We ran r²SCAN on PbBiO2Cl (space group P4/mmm) and found that its static k value is 29. When WReSb (space group F-43m) is calculated with r²SCAN, the calculated energy gap is 0.0 eV. When tetradymite-type Sb2Te2S is calculated with r²SCAN, the static k value is 106. We ran r²SCAN+rVV10 on AuTe2Br (space group Cmcm) and found that its V/N is 29 A^3/atom. When CaSbS2Br (space group Pnma) is calculated with r²SCAN, the ε∞ (r2SCAN) is 6.33. We ran GGA-PBEsol on Hf2CP (space group P6_3/mmc) and found that its ΔEf is -1.2 eV/atom. We ran r²SCAN+rVV10 on GeI2 (germanium diiodide) (space group Pnma) and found that its static k value is 30. We ran PBEsol, quasi-harmonic to first order on PrCoO3 (space group R-3c) and found that its PBEsol coefficient of linear thermal expansion (CLTE) at 300 K, averaged over the three axes is 10.3 ppm/K, its mean linear CTE (300–1000 K, PBEsol) is 12.1 ppm/K, its GGA-PBEsol mean Grüneisen coefficient at 300 K is 1.97 and its isochoric thermal pressure coefficient at 300 K calculated with the PBEsol functional is 6.24 MPa/K. When Ba2UN2S2 (space group I4/mmm) is calculated with HSE, the calculated Eg^dir is 1.29 eV. We ran r²SCAN+rVV10 on Cs2Te2S (space group Cc) and found that its mass per unit volume is 4.56 g/cm³, its signed distance to the hull of all other phases (positive above) is 21 meV/atom and its cohesive energy Ec is 2.89 eV/atom. When LiBaBr3 (space group Cmcm) is calculated with r²SCAN+rVV10, the min. optical phonon freq. (Γ point) is -49 1/cm and the frequency of the highest optical mode at the Γ point (LO–TO splitting included) is 328 1/cm. When NaNbO2F2 (space group P21/c) is calculated with r²SCAN+rVV10, the V/N is 13 A^3/atom.